Simulation summary

* H-terminated Ge(001)-(2×1) except at the reaction site, reaction SiHCl3(g) → SiHCl2* + Cl* (dissociative adsorption; SiHCl2 goes to the Ge atom and Cl to the Sn atom) at neighbouring atoms of two dimers in one row (bare Ge and bare Sn), in-plane supercell area 2.56 nm²: r2SCAN+rVV10 interatomic distance of the newly created Si-Ge bond in the reaction product 2.37 Å, interatomic distance of the newly created Cl-Sn bond in the reaction product 2.37 Å